Computed values

amorphous In-Ga-Zn-O (In:Ga:Zn = 1:4:1), Ga atom (bonded to 4 O; 3.63 Å from the defect) at interstitial H (charge -1; as H on metal; nearest metals Ga at 1.8 Å, In at 1.9 Å, Ga at 2.2 Å, Ga at 3.2 Å and Ga at 3.3 Å)
functional: LAK on r2SCAN geometries
remark: such values missed their lab check; a learned potential made the glass; usually not the lowest form at this charge; includes a lasting rearrangement of the glass
⁷¹Ga C_Q: 14.4 MHz